bare TiN(100) versus amorphous Si3N4 with 4.3 NH2 and 4.3 NH per nm², initial uptake of tricarbonyl(trimethylenemethane)ruthenium after the inhibitor acetylacetone (enol) (100 Pa; a layer with a one-molecule gap in each cell wherever it stays), precursor at 10 Pa | transition-state theory on optB88-vdW//r2SCAN+rVV10 (no better than guessing on published processes) (remark: r2SCAN+rVV10 missed its lab check on sticking probabilities; first steps on ideal surfaces, not a film's selectivity; one patch of a glass that a learned potential made; the slab has a lower form; this approach missed its lab check on selectivity; uptake on TiN(100) may be too low) | orders of magnitude in uptake-rate ratio, TiN(100) over Si3N4, at 150 °C: -12.4 | orders of magnitude in uptake-rate ratio, TiN(100) over Si3N4, at 250 °C: -10.7 | orders of magnitude in uptake-rate ratio, TiN(100) over Si3N4, at 350 °C: -9.4